Calculated properties

1. Pd₇Cu₃ in #12: r2SCAN meta-GGA interband ε2 (3 eV) 10, interband ε2 (5 eV) 5.6